Calculated properties

formula & space group & functional & calculated band gap [eV] \\
\hline
cubic Mn$_3$AlC & No. 221 & WC & 0.00 \\